Simulation summary

| Crystal | Space group | Functional | Result |
|---|---|---|---|
| Li2MgSbS4 | Imma | DFT-r2SCAN | density of states at the Fermi energy 0.25 per eV per atom |
| tetragonal RhPt6Sb | P4/mmm | DFT-r2SCAN | mean Bader basin volume V_Bader of Rh 13.7 Å^3; mean Bader basin volume V_Bader of Pt 16.3 Å^3; mean Bader basin volume V_Bader of Sb 14.9 Å^3 |
| tetragonal LaPdGe | I41md | DFT-r2SCAN | electron occupation of the 4s subshell per germanium atom 1.4; centroid of the occupied Ge 4s PDOS (E_F = 0) -8.49 eV; electron occupation of the 4p subshell per germanium atom 3.0; centroid of the occupied Ge 4p PDOS (E_F = 0) -2.23 eV |
| rhombohedral Tl4Ce3PuSe8 | R-3m | r2SCAN+rVV10 | site-projected magnetic moment of Ce 1.01 μ_B; site-projected magnetic moment of Pu 4.80 μ_B |
| monoclinic LiPb2YTe4 | P2/m | r2SCAN+rVV10 | electron occupation of the 5p subshell per tellurium atom 4.6; centroid of the occupied Te 5p PDOS (E_VBM = 0) -2.43 eV |
| rhombohedral BaThSb2 | R-3m | r2SCAN+rVV10 | average net Bader charge per Ba atom 1.31 e; average net Bader charge per Th atom 1.87 e; average net Bader charge per Sb atom -1.59 e |
| monoclinic Sc8Ga2Si | C2/m | DFT-r2SCAN | bulk modulus 64.8 GPa |
| trigonal Sr2CuZnO2Se2 | P3m1 | DFT-r2SCAN | shear modulus μ 27.7 GPa; modulus of elasticity 72.4 GPa; Poisson ratio 0.31; density 5.07 g/cm^3; bulk modulus 61.5 GPa; universal anisotropy factor A_U 0.08 |
| Mg3Zr2TaN6 | C2/m | DFT-r2SCAN | N(E_F) with SOC 0.17 per eV per atom; cohesion energy calculated with SO coupling 5.86 eV per atom |
| tetragonal Y3NbRu4 | P4/mmm | DFT-r2SCAN | interband contribution to ε_2 at 0.5 eV 48; interband contribution to ε_2 at 0.75 eV 33; interband contribution to ε_2 at 1 eV 28; interband contribution to ε_2 at 1.25 eV 29; interband contribution to ε_2 at 1.5 eV 24; interband contribution to ε_2 at 2 eV 19 |
| Zr3Fe2Ge4 | C2/m | DFT-r2SCAN | normalized volume derivative of the magnetic moment, (V/M)(dM/dV) 1.72; bulk modulus 129 GPa |
| Ti2TaZn | P4/mmm | DFT-r2SCAN | interband contribution to ε_2 at 0.5 eV 73; interband contribution to ε_2 at 0.75 eV 46; interband contribution to ε_2 at 1 eV 31; interband contribution to ε_2 at 1.25 eV 24; interband contribution to ε_2 at 1.5 eV 19; interband contribution to ε_2 at 2 eV 20 |